{"compound": "Hg3Zn3STe5", "space_group": "No. 156", "method": "SevenNet-l3i5+D3(BJ) (machine-learned potential)", "Hill shear modulus [GPa]": 12.61, "VRH-averaged elastic modulus E [GPa]": 34.61, "elastic modulus C11 [GPa]": 60.08, "elastic modulus C12 [GPa]": 39.76, "elastic modulus C13 [GPa]": 31.15, "elastic modulus C33 [GPa]": 83.53}